Formula, Case, Method, Remark, Result
[WO2F(OH)3]³⁻ in aqueous solution, "distorted octahedral geometry, doublet spin state", B3LYP-D4/C-PCM with no outer waters, -, maximum harmonic vibrational wavenumber 3811 1/cm
atomic I adsorbed on Ni/Si-terminated NiSi(111) precovered with 1.9 dmap per nm², "1.54 nm² cell, dmap: 1-dimethylamino-2-propoxide", RPBE//rev-vdW-DF2, the same calculation in rev-vdW-DF2 missed its lab check on clean surfaces; the layer has a lower arrangement that the search missed, ΔE_ads (negative for stable adsorption) -2.94 eV
c-BP, substitutional Ba impurity at the B site (Ba_B), HSE06, this charge state isn't settled, "nearest-neighbour Ba–P distance, charge state +2 2.54 Å; displacement of Ba from the lattice site in charge state +2 0.57 Å"
atomic H adsorbed on Al/Co-terminated CoAl(110) precovered with 3.3 PF3 per nm², 0.91 nm² cell, rev-vdW-DF2, this method missed its lab check on clean surfaces, formation energy with H2(g) as the reference state -0.75 eV; ΔE_ads relative to the clean surface (positive = weaker adsorption) -0.01 eV